With r²SCAN+rVV10, we obtain for a Ga2S3 monolayer in the α-In2Se3 structural family (at +1% biaxial strain, uniform polarization reversal at fixed lattice, starting with the fourfold metal below and sixfold above, s is the path length over all atoms) (remark: not checked against measurements) an electrostatic potential step at s = 2.09 Å (vacuum above minus below) of 0.00 V.